| compound | space group | theory | result |
|---|---|---|---|
| ScZrZn | I4mm | r²SCAN | states at the Fermi level per eV per atom of its element (Sc 3d) 1.10; states at the Fermi level per eV per atom of its element (Zr 4d) 1.32; states at the Fermi level per eV per atom of its element (Zn 3d) 0.012 |
| Yb2CdGe2 | P4/mbm | r²SCAN | volume 22.5 Å³/atom |
| ScTiCoRh | P4mm | r²SCAN | energy of formation -0.67 eV/atom |
| Pd2Au3Zn4 | C2/m | r²SCAN | nearest neighbours (Au–Zn) 2.64 Å; nearest neighbours (Pd–Zn) 2.66 Å |